Simulation summary

Task: estimate the DFT-r2SCAN result for Mo solute in TaN (tantalum mononitride) (P-6m2, no. 187) (rich limits set by the pure elements or spontaneous vacancies, ignoring other compounds) (remark: this method missed its lab check).
Answer: equilibrium activation energy of diffusion by Ta vacancies, from its most stable site (Ta-rich) 7.12 eV and equilibrium activation energy of diffusion by Ta vacancies, from its most stable site (N-rich) 4.46 eV

Q: What does DFT-r2SCAN give for Ag solute in TaC (tantalum monocarbide) (Fm-3m, no. 225) (rich limits set by the pure elements or spontaneous vacancies, ignoring other compounds) (remark: this method missed its lab check)?
A: The equilibrium activation energy of diffusion by Ta vacancies, from its most stable site (Ta-rich) is 7.33 eV, the equilibrium activation energy of diffusion by C vacancies, from its most stable site (Ta-rich) is 3.94 eV, the equilibrium activation energy of diffusion by Ta vacancies, from its most stable site (C-rich) is 6.70 eV and the equilibrium activation energy of diffusion by C vacancies, from its most stable site (C-rich) is 5.83 eV.

Task: estimate the optB86b-vdW on r2SCAN geometries result for Mo solute in Ta4N3 (I4/mmm, no. 139) (an ordered alloy, rich limits set by the pure elements or spontaneous vacancies, ignoring other compounds) (remark: the same calculation in r2SCAN missed its lab check).
Answer: equilibrium activation energy of diffusion by Ta vacancies, from its most stable site (Ta-rich) 5.30 eV and equilibrium activation energy of diffusion by Ta vacancies, from its most stable site (N-rich) 4.51 eV

Task: estimate the RPBE on r2SCAN geometries result for Sn solute in Ta2N (ditantalum nitride) (P-31m, no. 162) (rich limits set by the pure elements or spontaneous vacancies, ignoring other compounds) (remark: the same calculation in r2SCAN missed its lab check; this route is in doubt).
Answer: equilibrium activation energy of diffusion by Ta vacancies, from its most stable site (Ta-rich) 5.43 eV and equilibrium activation energy of diffusion by Ta vacancies, from its most stable site (N-rich) 4.26 eV

Task: estimate the PBEsol on r2SCAN geometries result for Mo solute in Ta2C (tantalum hemicarbide) (P-3m1, no. 164) (rich limits set by the pure elements or spontaneous vacancies, ignoring other compounds) (remark: the same calculation in r2SCAN missed its lab check).
Answer: equilibrium activation energy of diffusion by Ta vacancies, from its most stable site (Ta-rich) 8.95 eV and equilibrium activation energy of diffusion by Ta vacancies, from its most stable site (C-rich) 7.95 eV

Q: What does DFT-r2SCAN give for Mn solute in TaSi2 (tantalum disilicide) (P6222, no. 180) (rich limits set by the pure elements or spontaneous vacancies, ignoring other compounds) (remark: this method missed its lab check; this route is in doubt)?
A: The equilibrium activation energy of diffusion by Ta vacancies, from its most stable site (Ta-rich) is 10.44 eV and the equilibrium activation energy of diffusion by Ta vacancies, from its most stable site (Si-rich) is 7.65 eV.